Calculated properties

- H-terminated Ge(110) (one H per surface Ge atom), etch step (*Ge)(*GeH)2GeH + N2O(g) → (*GeH)2GeH-O-*Ge + N2(g) (N2O inserting O into the Ge-Ge back bond), supercell cross-section 1.36 nm²: r2SCAN+rVV10 (remark: its k-points omit Γ, so the gap may be too wide) vacuum-referenced highest occupied eigenvalue of the slab prior to the step -4.97 eV, E_LUMO − E_vac of the slab before reaction -2.84 eV, E_HOMO of the reacted slab (E_vac = 0, any gas product removed) -5.00 eV
- atomically adsorbed chlorine on Ta-covered TaSi₂(101̄2) (Si-terminated, initial Ta coverage 17.7 per nm²), cell cross-section 1.53 nm^2: rev-vdW-DF2 (remark: the surface itself rearranges; an adsorbed state may be short-lived; the layer has a lower arrangement that the search missed) Bader net charge Q_ads -0.67 e, Δφ on adsorption 0.03 eV, wavenumber of the stiffest harmonic adsorbate mode 257 cm⁻¹
- one helium atom introduced into the amorphous Ti₃₇Al₂₇C₃₆ structure, single cell, highest saddle of the easiest percolating path, neighbours Ti 1.80, Al 2.16, Al 2.36 Å, no ZPE: PBEsol on rescaled r2SCAN geometries (remark: not checked against measurements; for H in metallic glasses such barriers are mostly above the measured ones; a learned potential made the glass) apparent activation energy of He permeation per atom, gas-phase reference 2.79 eV, energy barrier to diffusion E_diff 1.29 eV
- Ga vacancy near the Si₃N₄/Al₀.₂₅Ga₀.₇₅N interface, polar faces, in Al₀.₂₅Ga₀.₇₅N, 3.2 Å from the metal-polar Al₀.₂₅Ga₀.₇₅N(0001)/Si₃N₄ interface (no. 1): HISS (remark: one site in one model; a metastable level in HSE06; the defect moves or rebonds away from this site; includes a wider rearrangement of the stack; the same calculation in HSE06 missed its lab check) (+3/+2) charge transition level above the VBM of Al₀.₂₅Ga₀.₇₅N 1.60 eV
- gaseous ReH2, name: rhenium dihydride: binary-encounter-Bethe (BEB) theory on G0W0 levels//ωB97X-D3(BJ) (remark: not checked against measurements; a ground state's spin is unsure) electron-impact TICS at 70 eV 7.27 Å², electron-impact TICS at 100 eV 6.86 Å², electron-impact TICS at 200 eV 5.27 Å², electron-impact TICS at 500 eV 3.04 Å², electron-impact TICS at 1000 eV 1.83 Å²
- aqueous Si–O cleavage intermediate of Si(OSiH₃)F₂-OSiH₃ (cluster model for SiO₂) with OH⁻ as the attacking species, 1 further explicit water, etchant at 1 mol/L, associative path; at this point: adduct: B3LYP-D4/C-PCM Si–O distance to the leaving group 1.681 Å
- [WOF₃(OH)(H₂O)]⁻(aq), spin doublet, distorted octahedral coordination: ωB97M-V/SMD//B3LYP-D4 with no outer waters Nα − Nβ on W 0.93
- bare Rh(111), C atom (bonded to O and 3 C) of intact adsorbed tBuOH, coverage 1.01 per nm²: r2SCAN on r2SCAN+rVV10 geometries C Bader charge (ground state) 0.44 e, C Bader charge (core-hole state, incl. hole charge) -0.61 e, ΔN_Bader of the adsorbate (core-hole state minus ground state, overestimates charge transfer) 0.39